First-principles data

r²SCAN ΔSCF run on low-density a-InGaZnO4 (ρ = 5.53 g/cm³), O atom (neighbours Ga at 1.86 Å (which has 4 O), Zn at 1.86 Å (4 O), Ga at 1.90 Å (4 O)), defect-free, melt-quenched sample 6 (remark: not checked against measurements; a learned potential made the glass) finished: E_B(O 1s) − ⟨E_B(O 1s, defect-free film)⟩ = -0.14 eV